Calculated properties

When Nb₂Pd₂LiAg [Amm2] (on the lattice of Zr2Pd2LiAg) is calculated with r2SCAN (remark: without LO-TO splitting), the top optical phonon is 402 cm-1.

We ran r2SCAN on Hf₄AgCu [P4/mmm] and found that its density is 12.57 g/cm³, its mean distance to the nearest neighbour is 2.919 Å, its lattice constant a is 3.180 Å, its lattice constant c is 11.57 Å and its mean distance from the Ag site to its 8 nearest neighbours is 3.002 Å.

When MgGa₂GeN₄ [I4̄2m] is calculated with PET-OMAD-S (machine-learned potential), the energy of formation is -0.64 eV/atom.

We ran PBEsol on Sr2Sc2O5 [P4/mmm] (on the lattice of Ba2Sc2O5) and found that its calculated band gap is 1.96 eV.

We ran HSE06 on CsZnAs [P-6m2] and found that its energy of formation is -0.52 eV/atom.

We ran PBEsol on Al2SSe2 [Cc] (on the lattice of Ga2SSe2) and found that its calculated band gap is 2.50 eV.

We ran r2SCAN on Ti₂GaN MAX phase and found that its volume is 12.9 Å³/atom.

We ran r2SCAN on AgCu₂AsSe₄ [I4̄2m] (on the lattice of AgCu2AsS4) and found that its mean distance to the nearest neighbour is 2.304 Å and its mean distance from the Se site to its 4 nearest neighbours is 2.336 Å.

We ran Stillinger-Weber (force field) on Cd₄ZnS₂Se₃ [Imm2] and found that its volume is 25.5 Å³/atom.

We ran LDA on Ti₂Ag [I4/mmm] (+2% uniaxial strain along [100]) (remark: without LO-TO splitting) and found that its top optical phonon is 299 cm-1.

We ran r2SCAN+rVV10 on YNi₂B₂C [I4/mmm] (-1.2% biaxial strain in the (100) plane) and found that its density of states within about 0.2 eV of the Fermi level is 0.463 states/eV per atom.

We ran MACE-MPA-0+D3(BJ) (machine-learned potential) on KBiTi₂O₆ [P4mm] and found that its energy of formation is -2.65 eV/atom.

When Cu3Au-type Pt₃Cd (+1.6% biaxial strain in the (001) plane) is calculated with PBEsol, the lowest optical phonon at the zone centre (negative if imaginary) is 102.9 cm⁻¹.

We ran BLYP on Ba3Zn3AsP2H3 [R3] and found that its hole mass (harmonic mean over directions) is 0.259 m_e.

When Ba₃Al₃Ge₂SbO₁₄ [P321] is calculated with r2SCAN-L, the calculated band gap is 3.95 eV.

When Sc₆In₃P₂N [C2/m] is calculated with r2SCAN+D3(BJ), the density of states within about 0.4 eV of the Fermi level is 0.453 states/eV per atom and the energy of mixing from Sc2InN and Sc2InP in the R-3m structure is 41.43 meV/atom.

When Zr₄GaZnC₂ [P6̄m2] is calculated with HSE06, the density of states within about 0.2 eV of the Fermi level is 0.455 states/eV per atom, the shear modulus (Hill average) is 58.83 GPa, the Young's modulus (Hill average) is 152.4 GPa, the elastic constant C11 is 273.2 GPa, the elastic constant C12 is 78.18 GPa and the elastic constant C13 is 57.21 GPa.

We ran r2SCAN+rVV10 on CaCo2GeP [I4mm] and found that its volume is 14.7 Å³/atom.

When Pd7Sn [Fm-3m] is calculated with GFN1-xTB (tight binding) (remark: without LO-TO splitting), the top optical phonon is 221 cm-1.

We ran r2SCAN+SOC on SrSc₂SnO₆ [R3] (at 4 GPa) and found that its calculated smallest direct gap is 4.140 eV.

When Li2NaTaS4 [P-42m] (+4.5% biaxial strain in the (001) plane, other dimensions held) is calculated with HSE06, the calculated smallest direct gap is 4.377 eV.

When ordered MgS₀.₂Te₀.₈ [R3m] is calculated with r2SCAN+D4, the calculated smallest direct gap is 2.488 eV.

When La₂Au₃Cu [Pmm2] is calculated with r2SCAN, the lattice constant a is 3.817 Å, the lattice constant b is 4.575 Å, the lattice constant c is 8.087 Å, the density is 10.96 g/cm³ and the mean distance to the nearest neighbour is 2.818 Å.

When TeSe₂ [C2] is calculated with r2SCAN+D3(BJ), the calculated band gap is 0.82 eV.

We ran HSE06 on Sn₂Ge₅C [Cmm2] (remark: doubtful: it includes the strain energy of another functional's geometry) and found that its energy of formation is 0.39 eV/atom.

When Cd4Hg2STe5 [P3m1] (-1% biaxial strain in the (0001) plane) is calculated with TM, the energy relative to the unstrained cell is 1.548 meV/atom and the mean in-plane stress, positive in tension is -0.672 GPa.

We ran PET-OMAD-S (machine-learned potential) on B₃P₂Sb [P3m1] and found that its elastic constant C44 is 89.32 GPa, its Poisson's ratio (Hill average) is 0.200, its Vickers hardness (empirical estimate) is 15.54 GPa, its longitudinal speed of sound in a polycrystal is 7.883 km/s, its transverse speed of sound in a polycrystal is 4.826 km/s and its elastic Debye temperature is 665.6 K.

When LuFBr₂ [Immm] is calculated with SevenNet-l3i5+D3(BJ) (machine-learned potential), the volume is 27.1 Å³/atom.

We ran EV93 on Cs3ScF6 [I4/m] and found that its hole mass (harmonic mean over directions) is 6.447 m_e.

When Pd3Ga2 [I4/mmm] is calculated with optB88-vdW, the density of states within about 0.2 eV of the Fermi level is 0.343 states/eV per atom.

When Ag₂Zn₃Al₃ [R32] is calculated with PET-OMAD-S (machine-learned potential), the bulk modulus is 93 GPa.

We ran r2SCAN+rVV10+SOC on Hf₃Pt₂SSe₉ [P3m1] and found that its energy of formation is -1.13 eV/atom.